formula & system & method & remark & result \\
\hline
2-atom Re nanocluster on the CH$_3$-capped Si(111) surface, one CH$_3$ per top Si atom & most favorable adsorption geometry found, cluster unreacted with the surface & DFT-PBEsol & the same calculation in r2SCAN+rVV10 missed its lab check; rests on an intact structure that is metastable against reacting with the surface; a cluster reacted with the surface in this method & E$_b$ = [n E$_{adatom}$/slab − E$_{cluster}$/slab − (n − 1) E$_{slab}$]/n 2.41 eV; adatom detachment energy (one atom, final state an isolated adatom) 4.83 eV; ΔE per atom relative to bulk metal 6.30 eV; average binding energy per atom of the supported cluster, free-atom reference (positive = bound) 2.49 eV \\
4-atom Zn nanocluster on adsorbate-free beta-Si$_3$N$_4$(0001) & most favorable adsorption geometry found, cluster unreacted with the surface & rev-vdW-DF2 & the same calculation in r2SCAN+rVV10 missed its lab check; the intact adatom is only metastable; the surface is metastable, as it has a lower form & E$_b$ = [n E$_{adatom}$/slab − E$_{cluster}$/slab − (n − 1) E$_{slab}$]/n 0.14 eV; adatom detachment energy (one atom, final state an isolated adatom) -0.58 eV \\
a 2-atom Co cluster on bare Ge(100), with buckled dimers (p(2×2)) & lowest form found, including any reaction with the surface & rev-vdW-DF2 & the same calculation in r2SCAN+rVV10 missed its lab check; may include a change of the surface itself; an atom lies within the surface; it reacts with the surface, and a lower structure may well be missing & E$_b$ = [n E$_{adatom}$/slab − E$_{cluster}$/slab − (n − 1) E$_{slab}$]/n -0.12 eV \\